Simulation summary

Cd3Ir2Ag (P4/mmm) was studied in PBEsol+SOC (remark: doubtful: it includes the strain energy of another functional's geometry), where its heat of formation equals 0.21 eV atom⁻¹.
InGaBP3 (No. 156) (+1% biaxial strain in the (0001) plane, other dimensions held) was studied in DFT-PBEsol, where its calculated direct band gap equals 0.176 eV.
Within DFT-PBEsol, BaMg2As2 (No. 70) is found to have a volume of 27.0 A^3/atom.
V2Ni (No. 69) was studied in HISS, where its volume equals 11.8 A^3/atom.
Within SCAN+rVV10, GeSbSe3 (No. 160) (on the lattice of GeSbTe3) is found to have a density of states within about 0.2 eV of the Fermi energy of 0.845 states/eV per atom.
Within DFT (LDA), SnSi5 (No. 119) is found to have a calculated direct band gap of 0.181 eV.
Nb2Ge3 (No. 139) (on the lattice of W2Ge3) was studied in r2SCAN+SOC, where its density of states within about 0.2 eV of the Fermi energy equals 0.432 states/eV per atom.
K3P (No. 194) (+3.6% biaxial strain in the (0001) plane) was studied in TPSS, where its calculated direct band gap equals 0.282 eV.
Within DFT-HSE06, Al4N3P (P3m1) is found to have an incompressibility of 160 GPa.
Tl2Sn2S3 (No. 12) was studied in DFT-PBEsol, where its heat of formation equals -0.42 eV atom⁻¹.
CaGe4O9 (No. 5) was studied in DFT-r2SCAN, where its static dielectric constant ε0 equals 11.7.
Within SevenNet-l3i5 (machine-learned potential), SrCaIr2Fe2Ge4 (No. 21) is found to have an incompressibility of 78 GPa.